Q: What does MACE-MPA-0 (machine-learned potential) give for a 2D sheet of GeS (+1% biaxial strain in its plane) (remark: without LO-TO splitting)?
A: The maximum zone-center phonon frequency (no LO-TO splitting) is 305 cm-1.